Computed values

Formula & Symmetry & System & Method & Result \\
\hline
Rh-Pd-Al compound Rh$_{4}$PdAl$_{5}$ & #123 & - & r2SCAN & DOS at the Fermi level 0.23 per eV per atom \\
Sc-Hf-Cr compound ScHfCr$_{4}$ & #22 & - & r2SCAN & closest Cr–Cr contact distance 2.52 Å; closest Hf–Cr contact distance 2.89 Å; closest Sc–Cr contact distance 2.96 Å \\
BaAlF5 & P212121 & - & r2SCAN shifted to the HSE06 gap & refractive index in the long-wavelength limit 1.47; high-frequency dielectric constant 2.18; refractive index at 589 nm 1.48; double refraction at long wavelengths 0.009; birefringence at 589 nm 0.009; Abbe value 110 \\
C8H12CuN6O6 & P-1 & - & r2SCAN+rVV10 & average Bader volume of Cu 10.2 Å^3; average Bader volume of C 8.2 Å^3; average Bader volume of O 15.6 Å^3; average Bader volume of N 15.7 Å^3; average Bader volume of H 4.1 Å^3 \\
copper silicide Cu$_{7}$Si$_{2}$ & #164 & - & r2SCAN & number of electrons in occupied 3d states per Cu atom 9.8; normalized first moment of the occupied Cu 3d projected density of states about E$_{F}$ -3.68 eV; number of electrons in occupied 3p states per Si atom 3.5; normalized first moment of the occupied Si 3p projected density of states about E$_{F}$ -4.64 eV \\
Mn-Fe compound Mn$_{5}$Fe$_{2}$ & #15 & - & r2SCAN & formation energy per atom 0.1 eV per atom \\
strontium silver arsenide Sr$_{3}$Ag$_{2}$As$_{4}$ & #12 & - & r2SCAN+rVV10 & elastic constant C$_{11}$ 78.0 GPa; elastic constant C$_{12}$ 41.3 GPa; elastic constant C$_{13}$ 26.0 GPa; elastic constant C$_{22}$ 128 GPa; elastic constant C$_{23}$ 36.8 GPa; elastic constant C$_{33}$ 83.7 GPa \\
calcium gallium vanadium oxide CaGa$_{2}$VO$_{6}$ & #15 & - & r2SCAN+U & Néel temperature T$_{N}$ 1.6 K; mean-field ordering temperature 2.7 K; Curie-Weiss temperature θ$_{CW}$ -0.15 K; bandwidth of the spin-wave dispersion 2.1 meV; maximum magnon propagation speed 0.47 km/s; lowest spin-wave speed c$_{min}$ 0.26 km/s \\
palladium indium germanide Pd$_{2}$InGe & #11 & - & r2SCAN & bulk modulus K 116 GPa \\
Ti5Ir6Zn & Immm & - & r2SCAN & formation energy per atom -0.9 eV per atom \\
Ta-Ru-Ga compound Ta$_{4}$Ru$_{5}$Ga & #123 & - & r2SCAN & closest Ru–Ga contact distance 2.65 Å; closest Ta–Ru contact distance 2.67 Å \\
Zr-Cu-Au compound Zr$_{3}$Cu$_{2}$Au & #99 & - & r2SCAN & number of electrons in occupied 4d states per Zr atom 3.2; normalized first moment of the occupied Zr 4d projected density of states about E$_{F}$ -1.82 eV; number of electrons in occupied 3d states per Cu atom 9.7; normalized first moment of the occupied Cu 3d projected density of states about E$_{F}$ -3.25 eV; number of electrons in occupied 5d states per Au atom 9.5; normalized first moment of the occupied Au 5d projected density of states about E$_{F}$ -5.51 eV \\
Ba-Au-In-Ga compound Ba$_{2}$Au$_{4}$In$_{2}$Ga & #139 & - & r2SCAN & energy width ΔE of the hyperbolic window 0.00 eV; mean ε2 over 800–2500 nm (interband only, no Drude term) 32 \\
potassium cadmium bromide K$_{2}$CdBr$_{4}$ & #4 & - & r2SCAN+rVV10 & hole effective mass along the b axis 0.54 m_e; hole eff. mass (a direction) 18 m_e; hole effective mass perpendicular to the ab plane 38 m_e \\
Ca-Zn-In compound Ca$_{3}$Zn$_{4}$In$_{2}$ & #12 & - & r2SCAN & reflectance dip wavelength 390 nm; reflectivity at the bottom of the spectral dip 40 % \\
PdC10N2H8Cl4 & P-1 & - & r2SCAN+rVV10 & mean net atomic charge of N from Bader analysis -1.27 e; mean net atomic charge of H from Bader analysis 0.13 e; mean net atomic charge of Pd from Bader analysis 0.78 e; mean net atomic charge of C from Bader analysis 0.23 e; mean net atomic charge of Cl from Bader analysis -0.39 e \\
Ga-Al compound Ga$_{7}$Al$_{2}$ & #162 & - & r2SCAN & formation energy per atom 0.1 eV per atom \\
lanthanum titanium aluminum germanide LaTiAlGe$_{2}$ & #119 & - & r2SCAN & bare plasma frequency ω$_{pl}$ 2.06 eV; Fermi-surface rms average of v$_{F}$ 2.64 ×10⁵ m/s; λ × ρ$_{0}$ 34.2 ×10⁻¹⁶ Ω m²; min. plasma freq. 1.91 eV; maximum plasma frequency 2.33 eV; resistivity scaling figure of merit ρλ for the best axis 29.4 ×10⁻¹⁶ Ω m² \\
K2BaOsO4 & I-4m2 & - & r2SCAN shifted to the HSE06 gap & real part of the refractive index at 589 nm with the electric field perpendicular to c 2.17; c-axis refractive index at 589 nm 1.95 \\
Ta4Rh5Zn & P4/mmm & - & r2SCAN & main component V$_{zz}$ of the EFG tensor at Zn 0.04 ×10²¹ V/m²; electric field gradient asymmetry η at the zinc nucleus 0.00; magnitude of the Zn quadrupole coupling constant 0.125 MHz; frequency of the uppermost Zn NQR line 0.038 MHz \\
Cs$_{3}$VO$_{3}$Se & #11 & - & r2SCAN+rVV10 & electron m* (∥ b) 3.1 m_e; effective electron mass at 23° to the a direction 3.4 m_e; effective mass m$_{n}$* for electrons 5° away from [101] 6.2 m_e \\
Sc-Rh-Au-Zn compound Sc$_{4}$RhAu$_{2}$Zn & #166 & - & r2SCAN & reflectivity for light of wavelength 450 nm 35 %; reflectivity for light of wavelength 550 nm 39 %; reflectivity for light of wavelength 633 nm 49 %; reflectivity for light of wavelength 650 nm 51 % \\
thallium cadmium manganese chloride Tl$_{2}$CdMnCl$_{6}$ & #148 & - & r2SCAN+U+rVV10 & formation energy per atom -1.4 eV per atom \\
radium strontium palladium fluoride RaSrPdF$_{6}$ & #41 & - & r2SCAN & VB1–VB2 splitting 0.00 eV \\
LaRuIr2Ga4 & R-3m & 99Ru Mössbauer spectrum & r2SCAN & chemical isomer shift of Ru relative to ruthenium metal -0.70 mm/s; electric quadrupole interaction parameter eQV_zz for ruthenium -0.25 mm/s; main component V$_{zz}$ of the EFG tensor at Ru -3.25 ×10²¹ V/m²; electric field gradient asymmetry η at the ruthenium nucleus 0.00 \\
nickel palladium telluride NiPd$_{2}$Te$_{4}$ & #12 & - & r2SCAN & real relative permittivity (n² − k²) at 633 nm -12; Im(ε) at 633 nm 16 \\
copper platinum chloride CuPtCl$_{5}$ & #15 & - & r2SCAN+U+rVV10 & closest Cu–Cl contact distance 2.23 Å; closest Pt–Cl contact distance 2.34 Å \\
Pd-Au-Sn compound Pd$_{15}$AuSn$_{4}$ & #123 & - & r2SCAN & resistivity–mean free path product along the worst axis 29.2 ×10⁻¹⁶ Ω m² \\
C12H17NO3S & P-1 & - & r2SCAN + SOC & spin-splitting energy ΔE (VB) 0.00 meV; valence-band spin-splitting strength α$_{v}$ 0.00 eV Å; magnitude of the conduction-band spin splitting 0.00 meV; k-linear conduction-band spin-splitting coefficient 0.00 eV Å \\
C$_{28}$H$_{34}$N$_{8}$O$_{4}$Se$_{2}$ & #2 & - & r2SCAN+rVV10 & effective hole mass along a direction 2° from the a axis 2.8 m_e; hole effective mass m$_{h}$* at 5° from the (001) normal 23 m_e \\
iridium vanadium telluride IrVTe$_{4}$ & #31 & - & r2SCAN+rVV10 & computed E$_{g}$ (with SOC) 0.00 eV \\
thallium protactinium vanadium telluride Tl$_{3}$PaV$_{2}$Te$_{6}$ & #12 & - & HSE06 & computed band gap E$_{g}$ 0.9 eV \\